Crystal; Symmetry; Theory; Result
Zn2Ir4ReLi; P-6m2; DFT (PBEsol); resistivity at 300 K of a square wire 8 nm wide 15.8 μΩ cm
Al2ZnHf; P4/mmm; DFT (PBEsol); resistivity at 300 K of a square wire 8 nm wide 23.1 μΩ cm
ScTi2N3; Immm; DFT (PBEsol); resistivity at 300 K of a square wire 8 nm wide 22.1 μΩ cm
Zr2AsN; P63/mmc; DFT (PBEsol); resistivity at 300 K of a square wire 8 nm wide 45.1 μΩ cm
Ru2SrGe2; I4/mmm; DFT (PBEsol); resistivity at 300 K of a square wire 8 nm wide 48.5 μΩ cm
ZnCu2Ni; P4/mmm; DFT (PBEsol); resistivity at 300 K of a square wire 8 nm wide 15.0 μΩ cm
LaZn2Ga2; I4/mmm; DFT (PBEsol); resistivity at 300 K of a square wire 8 nm wide 31.6 μΩ cm
Al4RhLaSi2; P4/mmm; DFT (PBEsol); resistivity at 300 K of a square wire 8 nm wide 47.9 μΩ cm
Cd4Ca3Na; P4/mmm; DFT (PBEsol); resistivity at 300 K of a square wire 8 nm wide 29.1 μΩ cm
ScNiAl5; P4/mmm; DFT (PBEsol); resistivity at 300 K of a square wire 8 nm wide 20.1 μΩ cm
Li2MgAl; F-43m; DFT (PBEsol); "resistivity at 300 K of a square wire 8 nm wide 21.4 μΩ cm; product of density and phonon-limited resistivity at 300 K 11.8 μΩ cm g/cm³"
Al3BeCa; I4mm; DFT (PBEsol); resistivity at 300 K of a square wire 8 nm wide 24.3 μΩ cm
Al; P-3m1; DFT (PBEsol); resistivity at 300 K of a square wire 8 nm wide 8.5 μΩ cm
Pd2IrLi3; P-6m2; DFT (PBEsol); resistivity at 300 K of a square wire 8 nm wide 8.2 μΩ cm
ScZrHg; I4mm; DFT (PBEsol); resistivity at 300 K of a square wire 8 nm wide 48.0 μΩ cm
D1a Ni4W; -; DFT (PBEsol); resistivity at 300 K of a square wire 8 nm wide 29.5 μΩ cm
Rh2BaGe2; I4/mmm; DFT (PBEsol); resistivity at 300 K of a square wire 8 nm wide 26.3 μΩ cm
SrCuH3; Pm-3m; DFT (PBEsol); resistivity at 300 K of a square wire 8 nm wide 98.3 μΩ cm
LiYCu2Al2; Cmmm; DFT (PBEsol); resistivity at 300 K of a square wire 8 nm wide 23.2 μΩ cm
Pt3MgCa2; R-3m; DFT (PBEsol); resistivity at 300 K of a square wire 8 nm wide 21.7 μΩ cm
LiSrSnGe; Cmcm; DFT (PBEsol); resistivity at 300 K of a square wire 8 nm wide 32.8 μΩ cm
HgPd2; Immm; DFT (PBEsol); resistivity at 300 K of a square wire 8 nm wide 10.1 μΩ cm
ZnCa; Cmcm; DFT (PBEsol); "resistivity at 300 K of a square wire 8 nm wide 18.0 μΩ cm; product of density and phonon-limited resistivity at 300 K 62.3 μΩ cm g/cm³"
InTi3B; Pm-3m; DFT (PBEsol); resistivity at 300 K of a square wire 8 nm wide 72.5 μΩ cm
SnLuGe; Cmcm; DFT (PBEsol); resistivity at 300 K of a square wire 8 nm wide 21.7 μΩ cm
NbTiS2; P-6m2; DFT (PBEsol); resistivity at 300 K of a square wire 8 nm wide 21.3 μΩ cm
CuBaGe; P63/mmc; DFT (PBEsol); resistivity at 300 K of a square wire 8 nm wide 36.0 μΩ cm
PtNi2Zr; I4/mmm; DFT (PBEsol); resistivity at 300 K of a square wire 8 nm wide 32.3 μΩ cm
Ag2Pd4P; P4/mmm; DFT (PBEsol); resistivity at 300 K of a square wire 8 nm wide 23.6 μΩ cm
ordered Mg0.5Zn0.5Rh; Fm-3m; DFT (PBEsol); resistivity at 300 K of a square wire 8 nm wide 17.0 μΩ cm
antifluorite Ir2P; -; DFT (PBEsol); resistivity at 300 K of a square wire 8 nm wide 13.3 μΩ cm
In5PdLa3; P-62m; DFT (PBEsol); resistivity at 300 K of a square wire 8 nm wide 93.5 μΩ cm